Formula  System  Method  Result
saddle point for the gas-phase IrF$_{6}$ + SiH$_{2}$I$_{2}$ → IrF$_{5}$I + SiH$_{2}$FI ligand-exchange reaction  quartet path, step 2 of 2  ωB97X-D3(BJ)  absolute value of the imaginary frequency 100 cm-1; net charge of the first reactant fragment from Hirshfeld population analysis -0.24 e; integrated spin density on the atoms of reactant 1 2.07
the transition state of the gas-phase oxidative addition Ni(PF3)3 + NH3 → NiH(NH2)(PF3)3  triplet path  ωB97X-D3(BJ)  absolute value of the imaginary frequency 1324 cm-1; r(P–H) for the extra bond linking the two reactants 2.94 Å; MBO(P–H) for the additional bond between reactants 1 and 2 0.13; net charge of the first reactant fragment from Hirshfeld population analysis 0.07 e; integrated spin density on the atoms of reactant 1 1.27